Computed values

1. (11-20) wurtzite Si$_{0.5}$Ge$_{0.5}$ surface, 7.9 Å film with H-terminated surfaces: r²SCAN surface energy referenced to the bulk and molecular H$_{2}$ 0.241 J m-2
2. (110) carbon surface (space group Fd-3m, cubic), 3.8 Å film with H-terminated surfaces: r²SCAN+rVV10 (remark: doubtful: it includes the strain energy of another functional's geometry) surface energy referenced to the bulk and molecular H$_{2}$ -0.599 J m-2
3. SnSiGe2 (space group R3m), (11-20) surface, 6.2 Å film, hydrogen-capped: PBE (remark: doubtful: it includes the strain energy of another functional's geometry) surface energy referenced to the bulk and molecular H$_{2}$ 0.229 J m-2
4. (10-10) tin carbide surface (space group P6$_{3}$mc, hexagonal), 6.2 Å film with H-terminated surfaces: PBE (remark: doubtful: it includes the strain energy of another functional's geometry) surface energy referenced to the bulk and molecular H$_{2}$ -0.188 J m-2